DFT results

compound & symmetry & functional & excess of the least direct gap over the band gap by HSE06 with spin-orbit coupling [eV] & narrowing of HSE06's band gap by spin-orbit coupling [eV] \\
\hline
Sc3SbSe6 & C2/m & HSE06 with spin-orbit coupling & 0.22 & 0.07 \\
wurtzite AlSb & P63mc & HSE06 with spin-orbit coupling & 0.00 & 0.24 \\
Li3Al3Sb4 & P-42m & HSE06 with spin-orbit coupling & 0.00 & 0.22 \\
Bi4TeSe5 & P2/m & HSE06 with spin-orbit coupling & 0.00 & 0.83 \\
InSe & Pnnm & HSE06 with spin-orbit coupling & 0.69 & 0.01 \\
KNaBi2Te4 & R-3m & HSE06 with spin-orbit coupling & 0.14 & 0.85 \\
NaBi3O8 & C2/m & HSE06 with spin-orbit coupling & 0.00 & -0.04 \\
CuHgBeAlTe4 & P2221 & HSE06 with spin-orbit coupling & 0.00 & 0.24 \\